Crystal; Space group; System; experiment; Method; Result
VMn2NiP2; Pmc21; -; -; DFT (r2SCAN); "density ρ 6.37 g/cm^3; energy above the convex hull of competing phases 16 meV per atom; E_coh 4.44 eV/atom; density of states at the Fermi level 0.14 per eV per atom"
Ge5TeSe4; C2/m; no spin; -; r2SCAN+rVV10; "density ρ 5.39 g/cm^3; E_coh 3.56 eV/atom"
TlSe-type TlInSe₂; -; -; density 7.18 g/cm³ (tetragonal, single crystal, 293 K); r2SCAN+rVV10; "density ρ 7.11 g/cm^3; energy above the convex hull of competing phases -41 meV per atom; E_coh 3.27 eV/atom"
monoclinic Sr₈GaHf₇N₁₆; #12; ISPIN = 1; -; r2SCANh; density ρ 8.24 g/cm^3
monoclinic InSb₃Te₆; #11; -; -; r2SCAN+rVV10; "density ρ 6.06 g/cm^3; energy above the convex hull of competing phases 72 meV per atom; E_coh 2.73 eV/atom"
Sc5SbSe4; Immm; -; -; r2SCAN+rVV10; "density ρ 5.20 g/cm^3; energy above the convex hull of competing phases 44 meV per atom; E_coh 5.15 eV/atom; density of states at the Fermi level 0.56 per eV per atom"
Zr6N; P-3m1; -; -; DFT (r2SCAN); "density ρ 6.52 g/cm^3; energy above the convex hull of competing phases 43 meV per atom; E_coh 6.11 eV/atom; density of states at the Fermi level 0.79 per eV per atom"
antiperovskite Mn₃ZnN; #221; -; -; DFT (r2SCAN); "density ρ 6.57 g/cm^3; energy above the convex hull of competing phases -17 meV per atom; density of states at the Fermi level 0.34 per eV per atom"
triclinic Ba₅BiIr₄O₁₈; #1; -; -; DFT-PBEsol; "density ρ 7.39 g/cm^3; energy above the convex hull of competing phases 41 meV per atom"
VMn; Pm-3m; no spin; -; DFT (r2SCAN); "density ρ 7.57 g/cm^3; E_coh 4.10 eV/atom; density of states at the Fermi level 0.24 per eV per atom"
monoclinic Ni₃PtSi₄; #6; -; -; DFT (r2SCAN); "density ρ 7.89 g/cm^3; energy above the convex hull of competing phases 8 meV per atom; E_coh 5.31 eV/atom; density of states at the Fermi level 0.26 per eV per atom"
tetragonal LiCu₇P₈N₁₆; #82; -; -; B3LYP; "density ρ 4.87 g/cm^3; energy above the convex hull of competing phases 23 meV per atom"